First-principles data

Formula, Space group, System, Functional, Remark, Result
SiI3* dissociation to SiI2* and I* on the Co/Si-terminated CoSi(100) surface at a preadsorbed O coverage of 7.7 nm⁻², -, lateral cell area: 1.17 nm², RPBE//rev-vdW-DF2, the surface itself rearranges; the layer rearranges into a lower form than its reference; the layer has a lower arrangement that the search missed; the saddle has no imaginary mode on a rigid slab; counts from the reactant's rearranged layer, reaction barrier measured from the adsorbed reactant 0.35 eV
SiCl2(OH)2 + H2O → SiCl(OH)3 + HCl (gas-phase protonolysis), -, -, ωB97M-V//ωB97X-D3(BJ), -, ΔH_rxn at 298 K -20.3 kJ/mol; free enthalpy of reaction Δ_rG at 100 °C and 1 bar -17.1 kJ/mol; free enthalpy of reaction Δ_rG at 200 °C and 1 bar -16.3 kJ/mol; free enthalpy of reaction Δ_rG at 300 °C and 1 bar -15.7 kJ/mol; free enthalpy of reaction Δ_rG at 400 °C and 1 bar -15.1 kJ/mol
hydrogen adatom on iodine-precovered iridium (111) (4.8 × 10¹⁴ I atoms/cm²), -, lateral cell area: 1.03 nm², r2SCAN+rVV10//rev-vdW-DF2, the same calculation in rev-vdW-DF2 missed its lab check on clean surfaces, E_form (ref. H2(g)) -0.60 eV; ΔE_ads relative to the clean surface (positive = weaker adsorption) 0.02 eV
clean bixbyite Y2O3(111), -, "reaction Y* + 3 HCl(g) + 2 N2H4(g) → Y vacancy holding 3 H + YCl3(N2H4)2(g) at a top Y atom (originally bonded to 5 O), A = 1.94 nm² per surface cell", RPBE//r2SCAN+rVV10, not checked against measurements, energy of the overall reaction per atom removed -2.65 eV
hexagonal gallium mononitride, -, "V_N-B_Ga pair, total magnetization (μB): 1 for q = +2, 0 for q = +1, metastable minimum for q = +1", DD-r2SCAN, one charge is never the lowest (negative U), transition level ε(2+/+) measured from the VBM 0.96 eV; transition level ε(2+/+) measured down from the CBM 2.73 eV
the reactant complex of the gas-phase protolysis TaCl5 + PH3 → Ta(PH2)Cl4 + HCl, -, singlet, PW6B95-D3(BJ)//ωB97X-D3(BJ), not checked against measurements, enthalpy at 298 K with respect to the infinitely separated reactants -62.4 kJ/mol
"reaction in water in which HF, acting with HCl, cleaves the Si–N bond of a Si(CH3)(OH)2-NHSiH3 cluster used to model SiCN", -, "3 additional explicit water molecules, 1 M preassociated etchant, associative pathway", ωB97M-V/SMD//B3LYP-D4, "this method missed its lab check; in ωB97M-V/SMD it lies below a neighboring minimum, so is no barrier from that side", "Gibbs energy at 25 °C of the second transition state, where the silicon–nitrogen bond breaks, referenced to infinitely separated reactants -12.4 kJ/mol"
Ru(cymene)(tmm) adsorbed on Ru(0001) precovered with 7.5 CO per nm², -, "1.59 nm² cell, cymene: p-cymene, tmm: trimethylenemethane", RPBE//rev-vdW-DF2, the same calculation in rev-vdW-DF2 missed its lab check on clean surfaces, E_ads (negative if bound) 1.44 eV; ΔE_ads relative to the clean surface (positive = weaker adsorption) 0.40 eV
gas-phase dissociative electron attachment e⁻ + GaCl(NEt2) → GaCl⁻ + NEt2, -, -, CCSD(T)//ωB97X-D3(BJ), not checked against measurements, reaction threshold energy from thermochemistry at 0 K 0.72 eV
layered hexagonal polymorph of AlN (kept unbuckled) containing 2.08% titanium in its cation sublattice and 2.08% carbon in its anion sublattice, -, "σ = 0, single SQS configuration, Al47TiCN47", r²SCAN, not checked against measurements, a-axis length 3.299 Å; lattice constant c 4.151 Å
hydrogen-passivated Si0.5Ge0.5(100)-2×1 surface with a single H bonded to every dimer atom, -, "etch step (*Ge)2(*SiH)Ge• + Br2(g) → (*Ge)2(*SiH)GeBr + Br(g) (the dangling bond taking Br from Br2), 1.22 nm² slab model", HSE06-D3(BJ)//r2SCAN+rVV10, this method missed its lab check on barriers; a higher saddle may lie on the way; its electronic state is in doubt; no saddle was found; one random arrangement of the alloy; other bonds change too; semilocal DFT tends to lower or remove radicals' barriers; the by-product is still bonded, "effective barrier (largest energy rise from an earlier to a later state along the pathway, including desorption) 0.91 eV"
F–Si(100)(2×1) with one Si–F bond per dimer atom, -, "C atom (in C4F5; bonded to 2 F and C; C-F 1.30 to 1.31 Å, C-C 1.34 Å) of reacted hexafluorobutadiene (split into C4F5 (on Si) and F (on Si)), adsorption density 0.85 nm⁻²", PBEsol ΔSCF on r2SCAN+rVV10 geometries, "not checked against measurements; other products may be lower; less sure, as electrons probably drifted into a level that the hole pulls down", C 1s XPS chemical shift referenced to the C atom bonded to C and 2 F in the free C4F6 molecule -0.91 eV
amorphous oxide with a metal composition of In:Ga:Zn = 1:1:2, -, "O atom (bonded to 1 In and 2 Zn; 2.64 Å from the defect) at interstitial H (charge -1; as H on metal; nearest metals Ga at 1.7 Å, In at 1.9 Å, Zn at 2.8 Å, Zn at 2.9 Å and Zn at 3.2 Å)", r²SCAN, "not checked against measurements; a learned potential made the glass; usually not the lowest form at this charge; without the cell's charged background, about 0.2 eV higher per unit of positive charge; with the core hole its sign may differ", "initial-state O 1s core-level binding energy shift relative to the O average in the defect-free film -1.17 eV; O 1s binding energy shift in the initial-state approximation, relative to the same atom without the defect -0.51 eV"
the reaction SiH4* → SiH3* + H* on Si-terminated NbSi2(10-12) precovered with 7.8 CH3O per nm², -, 1.53 nm² cell, r2SCAN+rVV10//rev-vdW-DF2, "not checked against measurements; the surface itself rearranges; an adsorbed state may be short-lived; it may split as it lands; the layer rearranges into a higher form than its reference, and a lower one may exist", reaction energy for separately adsorbed reactants and products 0.02 eV
amorphous HfO2 on amorphous In2O3, -, O atom (bonded to 1 N at 1.22 Å and 1 In at 2.39 Å with an angle of 114°; bonded to the added N; 1.6 Å into the amorphous In2O3 from the interface) at an O vacancy with 2 N in place of 2 O beside it (charge +6; 0.7 Å into the amorphous In2O3 from the interface) in a stack, HSE, one small model of the interface; includes a wider rearrangement of the stack; an unsure alignment; atoms move off their sites; the defect has rebonded away from its first site, ground-state O partial charge from intrinsic atomic orbitals -0.31 e
amorphous oxide with a metal composition of In:Ga:Zn = 10:1:1, -, "In atom (bonded to 5 O; 3.82 Å from the defect) at an O vacancy holding one H (charge +1; as H on metal; the missing O was bonded to 2 In and 1 Ga; nearest metals Ga at 2.0 Å, In at 2.3 Å, In at 2.7 Å, Zn at 3.7 Å and Ga at 3.8 Å)", r²SCAN, "such values missed their lab check, which had only other elements; a learned potential made the glass", C_Q (e²qQ/h) of ¹¹⁵In 238 MHz; quadrupolar asymmetry parameter η_Q 0.64
single C adatom on bare W-terminated WC(0001), -, -, rev-vdW-DF2, the same calculation in r2SCAN+rVV10 missed its lab check on barriers, hopping diffusion barrier E_hop along the lowest-barrier direction 0.683 eV
cadmium(II) telluride (CdTe), "F-43m, #216", [210] tensile deformation with full transverse and shear relaxation, GGA-PBEsol, -, Cauchy stress at 1% tensile strain 0.33 GPa; Cauchy stress at 2.5% tensile strain 0.82 GPa; Cauchy stress at 5% tensile strain 1.67 GPa; Cauchy stress at 7.5% tensile strain 2.52 GPa; Cauchy stress at 10% tensile strain 3.32 GPa; Cauchy stress at 12.5% tensile strain 4.06 GPa
cyclo[C(CH3)(SiI2)CHCHCHCH]* → cyclo[C(CH3)(SiI)CHCHCHCH]* + I* on the Si-terminated HfSi(210) surface (b < c < a setting), -, -, harmonic transition-state theory on RPBE//rev-vdW-DF2, -, "log₁₀ of the forward rate constant k_f (s⁻¹) at 200 °C 13.0; log₁₀ of the forward rate constant k_f (s⁻¹) at 300 °C 13.1; log₁₀ of the forward rate constant k_f (s⁻¹) at 400 °C 13.1; log10 of the reverse rate constant in s⁻¹ at 300 °C, per site at unit coverages 5.8"
hydroxylated monoclinic HfO2(001) surface (7.6 bridging OH/nm²), -, "O atom (bonded to H and O, and to Hf of the surface) of intact adsorbed H2O2, adsorption density 0.95 nm⁻²", PBEsol ΔSCF on r2SCAN+rVV10 geometries, "not checked against measurements; less sure, as electrons probably drifted into a level that the hole pulls down", O 1s binding energy shift relative to the O atom bonded to H and O in gas-phase H2O2 -1.06 eV
wurtzite ZnO with Co on 25% of the cation sites, -, "stress-free, one quasi-random Zn36Co12O48 cell", HSE, not checked against measurements; an electronic state is unsure, piezoelectric coupling coefficient k_t^2 6.6 %
clean InP(001)-2×4 with mixed dimers, -, "reaction Bi(CH3)3(g) → Bi(CH3)2* + CH3* (dissociative adsorption; Bi(CH3)2 goes to the In atom and CH3 to the P atom) at the two atoms of one dimer (bare In and bare P), 2.77 nm² cell", r2SCAN+rVV10, charges from the smooth valence density, "total Bader charge of the incoming gas-phase atoms at the transition state -0.01 e; Bader net charge of the atoms supplied by the gas, with the products adsorbed -0.49 e"
Ni(CH2CHCH2)2(a) → Ni(CH2CHCH2)(a) + CH2CHCH2(a) on Si-terminated NiSi2(111) with 5.2 adsorbed CH2CHCH2 per nm², -, lateral cell area: 1.15 nm², harmonic transition-state theory on optB88-vdW//rev-vdW-DF2, "the same calculation in rev-vdW-DF2 missed its lab check on clean surfaces' barriers; the layer has a lower arrangement that the search missed; the layer rearranges into a higher form than its reference, and a lower one may exist; the search may have missed a lower arrangement of the layer; any barrier to entering the layer is left out; may be too fast, as any rise to the separated fragments isn't counted", "log10 of the probability of reaction per impinging gas molecule at 300 °C, provided the layer does not block it -6.4"
"1.4×10²¹ cm⁻³ Zn-doped GaAlAs2 (P-4m2 host, Al-site dopant fraction 12.5%)", -, "ordered alloy, periodically repeated neutral dopants, lattice constants fixed at the undoped r2SCAN values, no SOC", TASK on r2SCAN geometries, not checked against measurements, Fermi level position below the valence band maximum of the undoped host at the same hole concentration with a jellium background 0.294 eV
a Ge dangling bond (backed by two Ge and one O) with P in place of the Ge near the interface of GeO2 on Ge(001), -, 0.8 Å into the Ge from interface 1, HSE, one site in one model, "spin-only total magnetic moment of the supercell, charge state 0 0.00 μ_B; length of the shortest bond formed by the P atom, with O, charge state 0 1.596 Å; IAO charge of the P atom, charge state 0 0.55 e"
gas-phase dissociation TiCl2(NMe2)⁺ → TiCl2 + NMe2⁺ (rearranged), -, -, ωB97M-V//ωB97X-D3(BJ), "not checked against measurements; unsure, as CCSD(T) disagrees", energy change on dissociation at 0 K 1.33 eV
one P atom on free-standing pristine monolayer 1H-WSe2, -, where it lands, r2SCAN+rVV10, -, frozen-sheet ν̃_harm of the highest guest mode 336 cm^-1
bare α-Al2O3(0001), -, "reaction Zr(NEtMe)4 → Zr(NEtMe)3* + NEtMe* (dissociative adsorption), lateral cell size 1.37 nm²", rev-vdW-DF2//r2SCAN+rVV10, r2SCAN+rVV10 missed its lab check on barriers, transition-state energy above the adsorbed reactants 0.67 eV; E(TS) − E(separated reactants) -5.31 eV; activation barrier for the reverse reaction 0.09 eV
"(0001)-oriented wurtzite-phase ZnO, surface-hydroxylated to 5.6 bridging OH groups/nm²", -, "N atom (bonded to 2 C and Si, and to Zn of the surface; one of 2 alike) of intact adsorbed SiMe2(NMe2)2, adsorption density 0.92 nm⁻²", r2SCAN ΔSCF on r2SCAN+rVV10 geometries, not checked against measurements; the slab has an unscreened polarization field; a bond of the surface opens, "N 1s binding energy shift relative to N bonded to 2 C and one Si in gas-phase SiMe2(NMe2)2 -1.35 eV; N 1s core-level shift in the initial-state approximation, referenced to N bonded to 2 C and Si in gaseous Me2Si(NMe2)2 0.20 eV; relaxation part of the N 1s BE shift with respect to N bonded to 2 C and one Si in gas-phase BDMADMS -1.55 eV"
zinc-blende ZnSe, "F-43m, #216", "N_Se-Cl_Se pair, charge 0, atom: N with 4 Zn at 1.92 to 1.99 Å, part of the defect", HSE06 ΔSCF on r2SCAN geometries, such values missed their lab check, N 1s binding energy minus that of nitrogen substituting for selenium in charge state -1 0.44 eV
amorphous oxide with a metal composition of In:Ga:Zn = 2:1:1, -, "O atom (bonded to 1 In, 1 Ga and 1 Zn; to 2 In, 1 Ga and 1 Zn without the defect; 3.07 Å from the defect) at interstitial H (charge +1; as a hydroxyl; nearest metals Zn at 2.5 Å, In at 2.6 Å, Zn at 2.7 Å, Ga at 2.9 Å and Zn at 2.9 Å)", HSE06 on r2SCAN geometries, such values missed their lab check; a learned potential made the glass; includes a lasting rearrangement of the glass, ¹⁷O QCC (C_Q) 4.37 MHz
reaction Ti(N(CH3)2)2Cl2* → Ti(N(CH3)2)Cl2* + N(CH3)2* on Si-terminated C54-TiSi2(111) precovered with 8.8 Si per nm², -, lateral cell area: 1.36 nm², optB88-vdW//rev-vdW-DF2, the same calculation in rev-vdW-DF2 missed its lab check on clean surfaces' barriers; DFT didn't follow the whole path; it binds differently on the clean surface, "coverage-induced shift of the transition-state energy from its clean-surface value, both relative to the gas phase 0.84 eV"